DFT results

formula & space group & method & remark & calculated energy gap [eV] \\
\hline
monoclinic Sr$_{2}$SnGeN & No. 11 & HSE & - & 0.00 \\
tetragonal La$_{2}$Ir$_{3}$ZnGe$_{4}$ & No. 115 & r²SCAN & - & 0.00 \\
GaAlTeO6 & P42nm & HSE & - & 3.69 \\
tetragonal CsK$_{2}$CdI$_{5}$ & No. 140 & r²SCAN+rVV10 & - & 2.96 \\
trigonal CsNaThF$_{6}$ & No. 147 & HSE & - & 8.95 \\
trigonal Br$_6$DyKMg & P$\bar{3}$1c, trigonal & HSE & 4f levels left out & 5.58 \\
CsCeHgTe3 & Cmcm & HSE & - & 1.87 \\
orthorhombic IrGaGe$_{2}$ & No. 63 & r²SCAN & - & 0.00 \\
monoclinic Na$_{3}$UO$_{4}$ & No. 13 & HSE & - & 3.70 \\
orthorhombic Rb$_{2}$MoO$_{4}$ & No. 62 & HSE & - & 6.15 \\
trigonal Tl$_{3}$Fe$_{2}$Cl$_{9}$ & No. 164 & HSE & - & 2.74 \\
orthorhombic Ca$_{2}$ZrO$_{4}$ & No. 55 & GW (G₀W₀@r²SCAN) & - & 6.24 \\
Cs7NbIn3As5 & P-1 & HSE & - & 1.66 \\
Au2Zn & Cmcm & HSE & - & 0.00 \\
LaCo3 & R-3m & HSE & - & 0.00 \\
triclinic Sr$_{4}$(BO$_{3}$)$_{2}$(O$_{2}$) & No. 2 & r²SCAN & - & 3.75 \\
hexagonal YF$_{3}$ & No. 185 & HSE & - & 10.08 \\
orthorhombic AuCl$_{5}$ & No. 63 & HSE & - & 1.83 \\
trigonal SrPt$_{2}$ZnSi$_{2}$ & No. 164 & HSE & - & 0.00 \\
monoclinic Cu$_{2}$GeTe$_{3}$ & No. 9 & HSE & - & 0.19 \\
orthorhombic BaPdThSe$_{3}$ & No. 63 & HSE & - & 1.38 \\
monoclinic LiAsBr$_{4}$ & No. 15 & HSE & - & 3.33 \\
SrZrO3 & R-3c & HSE & - & 5.25 \\
tetragonal Ce$_{2}$Fe$_{2}$O$_{3}$S$_{2}$ & No. 139 & HSE & - & 0.46 \\